Computed values

With r²SCAN on r²SCAN+rVV10 geometries, we obtain for a surface Al atom (bonded to 4 O; 2.4 Å below the adsorbate-free surface's top heavy atom) beside intact adsorbed BCl3 on bare amorphous Al2O3 (coverage 0.90 per nm²) (remark: one small patch, and a learned potential made the glass; at best metastable, as a reacted form is lower; a bond of the surface opens) a Bader charge of Al (ground state) of 2.48 e and a Bader charge of Al (with the core hole, counting its charge) of 2.94 e.